DFT results

FeRh2In in P4/mmm, at 6 GPa
functional: DFT-PBEsol
total magnetic moment per atom: 1.05 μB/atom